GGA-PBEsol predicts that the band of the O-H stretch of OH bonded to Si (one mode per cell) at the reacting site before the step O-SiMe3* + Sn(NMe2)4 → O-Sn(NMe2)3* + SiMe3(NMe2) (earlier: SiMe3(NMe2) binds at O-H and loses NMe2 as HNMe2) on low-cristobalite SiO2(101) (single-silanol coverage: 4.9 nm⁻²) (1.6 nm² cell) (remark: not checked against measurements; rough, from few k-points) has an infrared intensity (per cell, summed over both in-plane directions) of 250 km/mol.